Calculated properties

DFT-HSE06 predicts that the Ti-Be pair ($\mathrm{Ti_{Al}}$–$\mathrm{Be_{Al}}$) in wurtzite aluminium nitride [P6$_3$mc, hexagonal] (charge -1, spin 1/2, about Cs symmetry, nucleus: Al with 4 N at 1.85 to 1.92 Å, 3.07 Å from the atom with the most spin, mean of 2 alike) (remark: the isotropic part lacks core polarization) has an isotropic ²⁷Al HFCC of 4.42 MHz and a ²⁷Al anisotropic hyperfine constant b (A∥ = a + 2b) of 0.93 MHz.